Calculated properties

crystal  space group  case  functional  remark  result
TaC  Fm$\bar{3}$m  Ti substitutional on Ta (Ti$_\text{Ta}$)  PBEsol on r2SCAN geometries  not checked against measurements  defect formation energy of dissolved Ti, chemical potentials fixed by bulk Ti and bulk Ta -0.93 eV
Ru  P6$_{3}$/mmc  P interstitial (P$_\text{i}$), ground-state configuration, P adjacent to 6 Ru, P2 gas as the P reservoir  RPBE on rescaled r2SCAN geometries  not checked against measurements; the small cell strains the interstitial, raising its energy  dissolution energy neglecting zero-point vibrations 2.45 eV; solution energy including r2SCAN zero-point energy 2.52 eV